FeTcO$_{3}$ [P$\bar{1}$, No. 2] was studied in r2SCAN+U, where its calculated E$_{gap}$ equals 1.08 eV.

Within HSE06, LaYSc$_{2}$O$_{6}$ [Pmc2$_{1}$, No. 26] is found to have a calculated E$_{gap}$ of 6.05 eV.

Within r2SCANh, GaAlTe$_{2}$ [I$\bar{4}$2d, No. 122] is found to have a calculated E$_{gap}$ of 2.07 eV.

Within HSE06, Fe$_{2}$GeO$_{5}$ [P$\bar{1}$, No. 2] is found to have a calculated E$_{gap}$ of 2.94 eV.